SrCaO2 (P4/mmm) was studied in DFT-HSE06, where its computed band-gap energy equals 4.94 eV. Within DFT-HSE06, RbKAs2O6 (C2/c) is found to have a computed band-gap energy of 5.31 eV.